Calculated properties

compound  symmetry  method  tuned short-range exact-exchange admixture [%]  mean-square spread of the Wannier orbital chosen for optimal tuning [Å²]
AgLuCaTe3  R3m, rhombohedral  an optimally tuned hybrid (PBE-based)  36.9  3.16
MoAg2K8S8  C2, monoclinic  an optimally tuned hybrid (PBE-based)  34.8  3.31
MgTe  Pm-3n, cubic  an optimally tuned hybrid (PBE-based)  43.2  2.95